Computed values

According to HSE, Co on Si's site in diamond cubic Si in Fd-3m (in its lowest form at each charge) (remark: a charge isn't stable at this strain) has a (-1/-2) transition level above the valence band maximum under -2% biaxial (001) in-plane strain, for the lowest-energy orientation of 0.959 eV and a (-1/-2) transition level above the valence band maximum under +2% biaxial (001) in-plane strain, for the lowest-energy orientation of 0.889 eV.